orthorhombic intermetallic Ca₂Cu₅Al₅ (space group Pmmm) by r²SCAN → closest Cu–Cu contact distance 2.51 Å, dNN(Cu–Al) 2.54 Å, dNN(Ca–Cu) 3.02 Å
tetragonal nickel cobalt fluoride (NiCo₂F₆) (space group P4₂/mnm) by r²SCAN+U → dNN(Ni–F) 2.00 Å, dNN(Co–F) 2.02 Å
L21 SmAg₂In by r²SCAN → abs. cross section per particle volume (small sphere in water, 400–700 nm) 18 μm²/μm³, abs. cross section per particle volume (small sphere in water, 700–1350 nm) 6.5 μm²/μm³
hexagonal scandium ruthenium germanide (Sc₆RuGe₂) (space group P6̄2m) by r²SCAN → size of the Ge NMR quadrupolar coupling CQ 9.32 MHz, Ge NQR frequency ν_NQR (highest line) 1.55 MHz